Calculated properties

formula & system & functional & remark & result \\
\hline
amorphous Si3N4 with 4.3 NH2 and 4.3 NH per nm² & dicarbonyl(methylcyclopentadienyl)(nitrosyl)molybdenum adsorbed, 1.16 nm² cell & transition-state theory on ωB97M-V//r²SCAN+rVV10 & not checked against measurements; one patch of a glass that a learned potential made; the slab has a lower form & Arrhenius activation energy E$_a$,des for desorption of the intact molecule, T = 250 °C 0.86 eV; log10 k$_{des}$ (k$_{des}$ in s⁻¹) for desorption of the intact molecule at 150 °C 7.8; log10 k$_{des}$ (k$_{des}$ in s⁻¹) for desorption of the intact molecule at 250 °C 9.8; log10 k$_{des}$ (k$_{des}$ in s⁻¹) for desorption of the intact molecule at 350 °C 11.1; log10 k$_{des}$ (k$_{des}$ in s⁻¹) for desorption of the intact molecule at 450 °C 12.0 \\
TiN(111) with a full monolayer of O at the next-layer N lattice sites and 1/3 ML H bonded to O & dichlorobis(cyclopentadienyl)hafnium adsorbed, 0.93 nm² cell & transition-state theory on rev-vdW-DF2//r²SCAN+rVV10 & not checked against measurements & Arrhenius activation energy E$_a$,des for desorption of the intact molecule, T = 250 °C 0.83 eV; log10 k$_{des}$ (k$_{des}$ in s⁻¹) for desorption of the intact molecule at 150 °C 8.0; log10 k$_{des}$ (k$_{des}$ in s⁻¹) for desorption of the intact molecule at 250 °C 9.9; log10 k$_{des}$ (k$_{des}$ in s⁻¹) for desorption of the intact molecule at 350 °C 11.2; log10 k$_{des}$ (k$_{des}$ in s⁻¹) for desorption of the intact molecule at 450 °C 12.1 \\
α-cristobalite SiO$_2$(101) slab terminated by single silanols at a coverage of 4.9 nm⁻² & MoOCl4 adsorbed, 1.63 nm² cell & transition-state theory on optB88-vdW//r²SCAN+rVV10 & not checked against measurements & Arrhenius activation energy E$_a$,des for desorption of the intact molecule, T = 250 °C 0.88 eV; log10 k$_{des}$ (k$_{des}$ in s⁻¹) for desorption of the intact molecule at 150 °C 6.9; log10 k$_{des}$ (k$_{des}$ in s⁻¹) for desorption of the intact molecule at 250 °C 8.9; log10 k$_{des}$ (k$_{des}$ in s⁻¹) for desorption of the intact molecule at 350 °C 10.3; log10 k$_{des}$ (k$_{des}$ in s⁻¹) for desorption of the intact molecule at 450 °C 11.2 \\
clean Cu(111) & (cyclopentadienyl)tris(dimethylamido)hafnium adsorbed on a full inhibitor layer of 1,2,4-triazole (bound by triazole → C2H2N3* + ½ H2; 5.4 per nm²), 1.48 nm² cell & transition-state theory on rev-vdW-DF2//r²SCAN+rVV10 & not checked against measurements; with estimated vibrations & Arrhenius activation energy E$_a$,des for desorption of the intact molecule, T = 250 °C 1.24 eV; log10 k$_{des}$ (k$_{des}$ in s⁻¹) for desorption of the intact molecule at 150 °C 4.7; log10 k$_{des}$ (k$_{des}$ in s⁻¹) for desorption of the intact molecule at 250 °C 7.5; log10 k$_{des}$ (k$_{des}$ in s⁻¹) for desorption of the intact molecule at 350 °C 9.4 \\
AlN(0001) fully covered by NH$_2$ and NH$_3$ in a 3:1 ratio, one per top Al site & (1,3-cyclohexadiene)(p-cymene)ruthenium adsorbed, 1.00 nm² cell & transition-state theory on ωB97M-V//r²SCAN+rVV10 & not checked against measurements; crowded by its periodic images; the polar slab has an unscreened field & Arrhenius activation energy E$_a$,des for desorption of the intact molecule, T = 250 °C 0.92 eV; log10 k$_{des}$ (k$_{des}$ in s⁻¹) for desorption of the intact molecule at 150 °C 6.9; log10 k$_{des}$ (k$_{des}$ in s⁻¹) for desorption of the intact molecule at 250 °C 9.0; log10 k$_{des}$ (k$_{des}$ in s⁻¹) for desorption of the intact molecule at 350 °C 10.4; log10 k$_{des}$ (k$_{des}$ in s⁻¹) for desorption of the intact molecule at 450 °C 11.4 \\
clean W(110) & CF3COOH adsorbed, 1.13 nm² cell & transition-state theory on optB88-vdW//r²SCAN+rVV10 & not checked against measurements & Arrhenius activation energy E$_a$,des for desorption of the intact molecule, T = 250 °C 2.15 eV; log10 k$_{des}$ (k$_{des}$ in s⁻¹) for desorption of the intact molecule at 150 °C -6.9; log10 k$_{des}$ (k$_{des}$ in s⁻¹) for desorption of the intact molecule at 250 °C -2.0; log10 k$_{des}$ (k$_{des}$ in s⁻¹) for desorption of the intact molecule at 350 °C 1.3; log10 k$_{des}$ (k$_{des}$ in s⁻¹) for desorption of the intact molecule at 450 °C 3.7 \\
clean Ru(0001) & (ethylcyclopentadienyl)(pyrrolyl)ruthenium adsorbed on a full inhibitor layer of acetylacetone (enol) (bound by Hacac → C5H7O2* + ½ H2; 2.5 per nm²), 1.57 nm² cell & transition-state theory on optB88-vdW//r²SCAN+rVV10 & not checked against measurements; with estimated vibrations & Arrhenius activation energy E$_a$,des for desorption of the intact molecule, T = 250 °C 1.01 eV; log10 k$_{des}$ (k$_{des}$ in s⁻¹) for desorption of the intact molecule at 150 °C 6.0; log10 k$_{des}$ (k$_{des}$ in s⁻¹) for desorption of the intact molecule at 250 °C 8.3; log10 k$_{des}$ (k$_{des}$ in s⁻¹) for desorption of the intact molecule at 350 °C 9.8 \\
amorphous TiO$_2$ with 4.1 OH/nm² & Hf(NO3)4 adsorbed, 1.46 nm² cell & transition-state theory on optB88-vdW//r²SCAN+rVV10 & not checked against measurements; one patch of a glass that a learned potential made & Arrhenius activation energy E$_a$,des for desorption of the intact molecule, T = 250 °C 1.59 eV; log10 k$_{des}$ (k$_{des}$ in s⁻¹) for desorption of the intact molecule at 150 °C 1.0; log10 k$_{des}$ (k$_{des}$ in s⁻¹) for desorption of the intact molecule at 250 °C 4.7; log10 k$_{des}$ (k$_{des}$ in s⁻¹) for desorption of the intact molecule at 350 °C 7.1; log10 k$_{des}$ (k$_{des}$ in s⁻¹) for desorption of the intact molecule at 450 °C 8.9 \\